Formula & Space group & Method & Result \\
\hline
monoclinic LiTl$_2$PaTe$_4$ & P2/m, #10 & r²SCAN+rVV10 & m$_h$ at 2° to the (001) plane normal 0.38 m_e; m$_h$* (∥ b) 1.4 m_e; hole effective mass m$_h$* at 2° from [100] 1.5 m_e \\
hexagonal Zr$_3$RhPdAuZn$_3$ & P$\bar{6}$, #174 & r2SCAN & CIE L* 81; color coordinate a* -4; CIELAB yellow-blue coordinate b* 4; CIELAB chroma 5 \\